Calculated properties

mBJ run on half-Heusler TiPtGe (F-43m), substitutional Ta on the Ge site (Ta_Ge), 1 of 8 replaced finished: net spin moment of the cell = 1 μB, largest spin moment on one atom = 0.259 μB
HSE06 hybrid DFT run on tetragonal La2Pd3AgP4 (P-4m2) finished: density of states within about 0.4 eV of the Fermi level = 0.252 states/eV per atom
HSE12 run on monoclinic LiBaGaP2(1 0 0) surface (C2/m), 10.8 Å thick film finished: computed band gap = 1.46 eV
HSE06 hybrid DFT run on trigonal SrLaAg2Ge2 (P-3m1) finished: density of states within about 0.4 eV of the Fermi level = 0.479 states/eV per atom
PBEsol+D3 run on HgZnCd2S4 (Amm2) finished: hole mass (harmonic mean over directions) = 0.235 m_e
HSE06 hybrid DFT run on tetragonal Cs2NbSeCl5 (I4mm), substitutional S on the Se site (S_Se), 1 of 4 replaced (remark: doubtful: it includes the strain energy of another functional's geometry) finished: substitution energy = -0.28 eV
DD-RSH-CAM run on cubic Ca6Sn2O (Fm-3m), substitutional Mn on the Sn site (Mn_Sn), 1 of 8 replaced (remark: doubtful: the k-mesh, or the interpolation on it, may be too coarse) finished: computed gap between filled and empty levels = 0.196 eV, net spin moment of the cell = 1 μB, largest spin moment on one atom = 4.516 μB
SG4 run on monoclinic SrPdIn4 (P2_1/m), substitutional Y on the Sr site (Y_Sr), 1 of 4 replaced finished: density of states within about 0.4 eV of the Fermi level = 0.376 states/eV per atom
DFT (PBEsol) run on FeIr2Ni (I-4m2), (100) surface, 7.3 Å film finished: mean distance to the nearest neighbour = 2.511 Å, distance between the film's outermost nuclei = 5.471 Å, shortest distance between two atoms = 2.487 Å
PBEsol+D3(BJ) run on monoclinic Sr2ZnPBi (P2_1/m) (remark: doubtful: it includes the strain energy of another functional's geometry) finished: formation energy = -0.80 eV per atom
HSE06 hybrid DFT run on tetragonal LaTiAlGe2(1 0 0) surface (I-4m2), 4.1 Å thick film finished: computed band gap = 0.38 eV
r2SCAN+SOC run on tetragonal Ba4CaAg(1 1 0) surface (P4/mmm), 11.6 Å thick film (remark: doubtful: it includes the strain energy of another functional's geometry) finished: surface energy = 0.35 J/m²
DFT (PBEsol) run on tetragonal Ti4CrN5 (I4/mmm) (remark: not the ground state) finished: density of states within about 0.2 eV of the Fermi level = 0.357 states/eV per atom, spin polarisation near the Fermi level = -13.79 %, shear modulus (Hill average) = 186.9 GPa, Young's modulus (Hill average) = 463.1 GPa, elastic constant C11 = 545.7 GPa, elastic constant C12 = 209.0 GPa
DFT (PBEsol) run on rhombohedral Ti2RhNiSb2(11-20) surface (R3m), 4.2 Å thick film finished: largest spin moment on one atom = 0.403 μB
TPSS run on PtGeTe (Pca21), (010) surface, 12.6 Å film (remark: doubtful: it includes the strain energy of another functional's geometry) finished: surface energy = 0.55 J/m²
r2SCAN meta-GGA run on tetragonal CaMg6VO8 (P4/mmm), neutral Mg monovacancy (v_Mg) (site 2 of 3), 32-atom supercell, elemental reference states (remark: doubtful: the run may have ended in a false, metastable or unconverged electronic or spin state) finished: formation energy = 3.30 eV